We ran RPBE on rescaled rev-vdW-DF2 geometries on I substituting for one Si atom at a depth of 2.7 Å in Si-terminated IrSi(011) (lattice parameters b < a < c) (remark: the same calculation in rev-vdW-DF2 missed its lab check on pure metals; a whole plane shifted sideways, so it may depend on the slab's size; reference state: a whole plane shifted sideways, so it may depend on the slab's size) and found that its segregation energy (from the like site 4.5 Å deep, negative if this site is favored) is 0.57 eV.
When wurtzite Al0.67Sc0.33N doped with 8.33% Y on the cation sites ((0001) film, εxx = εyy = +3%, single SQS cell (Al28Sc16Y4N48)) is calculated with r²SCAN+rVV10 (remark: this method missed its lab check), the optical permittivity perpendicular to c is 5.28 and the optical permittivity along c is 5.58.
When the etch step (*Si)(*SiH)SiF2 + HF(g) + HF(g) → (*SiH)SiF3 + *SiH + HF(g) (HF breaking the Si-Si back bond, with a second HF as the proton's relay; once the site has reacted with 1 HF) on Si(110), with one H on each top Si atom (1.25 nm² cell) is calculated with transition-state theory on rev-vdW-DF2//r²SCAN+rVV10 (remark: r2SCAN+rVV10 missed its lab check on barriers; a higher saddle may lie on the way), the log10 of the rate constant of crossing the barrier in s⁻¹ (from the adsorbed state, 25 °C) is -8.7, the log10 of the rate constant of crossing the barrier in s⁻¹ (from the adsorbed state, 250 °C) is 0.3 and the log10 of the rate constant of crossing the barrier in s⁻¹ (from the adsorbed state, 600 °C) is 5.1.
We ran PBEsol ΔSCF on r²SCAN+rVV10 geometries on a surface Mo atom (bonded to O and 10 Mo, and to N of the adsorbate; 1.0 Å below the adsorbate-free surface's top heavy atom; one of 2 alike) beside intact adsorbed ZrCp(NMe2)3 on Mo(110), with half a layer of O in threefold hollows (2×1) (coverage 0.89 per nm²) (remark: its lab check passed, but had no case like this; at best metastable, as a reacted form is lower) and found that its core-level Mo 3d5/2 binding energy (from the Fermi level, calibrated to one measured line) is 227.99 eV and its core-level Mo 3d5/2 binding-energy shift (relative to the substrate's own line) is 0.10 eV.